First-principles data

Q: What does GGA-PBEsol give for the Ta<sub>5</sub>W<sub>4</sub>Ru(110) surface (P4/mmm) (9.0 Å thick film)?
A: The electron work function is 4.80 eV.

Task: estimate the r²SCAN result for the Ir<sub>2</sub>CoPt(11-20) surface (R3m) (6.7 Å thick film) (remark: doubtful).
Answer: electron work function 4.73 eV